First-principles data

According to r2SCAN meta-GGA, SrAg₅ in P6/mmm, hexagonal (under biaxial strain of -3% in the (11-20) plane) has a strain normal to the (11-20) plane of 3.877 %.
According to r²SCAN+SOC, RuAl₃ in Cmcm, orthorhombic has a volume of 15 Å³/atom.
According to PET-OMAD-S (machine-learned potential), LaRhSn₃ in I4mm, tetragonal (remark: without LO-TO splitting) has a highest zone-center phonon frequency of 235 cm-1.
According to HSEsol, ZrHf₃C₄ in Pmmm, orthorhombic (lattice fixed to that of ZrNb₃C₄) has a calculated band gap of 0.0 eV.
According to HSE06 hybrid DFT, AgCuGa2Te2S2 in C2 has a mean electron effective mass of 0.13 m_e.
According to PET-OMAD-S (machine-learned potential), L12 Cu₃Pt has a shear modulus (Hill average) of 59.76 GPa, a Young's modulus (Hill average) of 161.8 GPa, an elastic constant C11 of 226.8 GPa, an elastic constant C12 of 163.6 GPa, an elastic constant C44 of 91.44 GPa and a Poisson's ratio (Hill average) of 0.354.
According to DFT (PBEsol), Zr₂B in R3m, rhombohedral has a resistivity from phonons at 300 K (in the basal plane) of 58.14 μΩ cm, a resistivity from phonons at 300 K (along c) of 250.2 μΩ cm, an electron-phonon coupling constant λ of 0.856 and an electrons' mean free path at 300 K of 2.454 nm.
At the PET-OMat-S (machine-learned potential) level, AgSnBi in F-43m, cubic shows a shear modulus (Hill average) of 5.60 GPa, a Young's modulus (Hill average) of 16.26 GPa, an elastic constant C11 of 83.79 GPa, an elastic constant C12 of 42.65 GPa, an elastic constant C44 of 1.35 GPa and a Poisson's ratio (Hill average) of 0.452.